DFT results

crystal  symmetry  case  theory  remark  isotropic part of the ¹⁷O hyperfine tensor [MHz]  anisotropic ¹⁷O hyperfine coupling constant b (A∥ = a + 2b) [MHz]
monoclinic HfO2  P21/c  Nb-H pair (Nb(Hf)–H(i)), charge -1, spin 1/2, about C1 symmetry, nucleus: O with 3 Hf at 2.14 to 2.19 Å, 1 Nb at 2.25 Å and 1 H at 2.26 Å, 2.25 Å from the atom with the most spin  r²SCAN on HSE06 geometries  in a test radical the isotropic part was over 25% off the all-electron value  0.23  -2.06